DFT results

gas-phase reaction HfCl3(NHEt) → HfCl3(NH2) + C2H4 by ωB97M-V//PBE0-D3(BJ) (remark: not checked against measurements) => reaction free energy at 500 K and 1 bar -11 kJ/mol